DFT results

When the gas-phase dissociation TeH(iPr) → Te(iPr) + H is calculated with ωB97M-V//ωB97X-D3(BJ) (remark: not checked against measurements; a structure keeps a stray imaginary mode), the BDE at 0 K is 2.68 eV.
When a free pair of neutral zirconium and thallium atoms (lowest electronic state found, unrestricted calculation) is calculated with scalar-relativistic r²SCAN, the mean-square total spin ⟨S²⟩ at a distance of 2.4 Å is 8.76 and the mean-square total spin ⟨S²⟩ at a distance of 2.6 Å is 8.76.
We ran CCSD(T)//ωB97X-D3(BJ) on the gas-phase dissociation Al(Me-amd) → Al + Me-amd (Me-amd: N,N'-dimethylacetamidinato) (remark: not checked against measurements) and found that its BDE at 0 K is 4.41 eV.
We ran HISS on a V_O + NH complex near the a-Al$_2$O$_3$/a-InGaZnO$_4$ interface (distance from interface 1 into the amorphous InGaZnO$_4$: 0.2 Å) (remark: one site in one model; a lower structure may be missing; the passivant doesn't stay bonded at the defect; includes a wider rearrangement of the stack; not checked against measurements) and found that its E$_{bind}$(NH) (relative to the isolated radical, Fermi energy at the VBM of amorphous InGaZnO$_4$, positive if exothermic) is 6.79 eV and its E$_b$(NH) (free-radical reference, E$_F$ at mid-gap of a-InGaZnO$_4$, positive if bound) is 3.23 eV.